Simulation summary

Task: estimate the r²SCAN+rVV10 shifted to the HSE06 gap result for TlCu2ICl2 (No. 11).
Answer: n at 589 nm along the indicatrix axis 45° from the crystallographic c axis 2.26, index of refraction for b-polarized light (589 nm) 2.30 and index of refraction at 24° to the a-axis for a wavelength of 589 nm 2.34

Q: What does r²SCAN+U give for MgMnSnO4 (No. 74)?
A: The band gap pressure coefficient is 12.8 meV/GPa, the calculated slope of E_g versus the natural logarithm of volume is -1.85 eV, the calculated a_V (lowest direct gap) is -1.94 eV, the fractional change in magnetic moment per fractional change in volume is 0.03 and the bulk modulus is 144 GPa.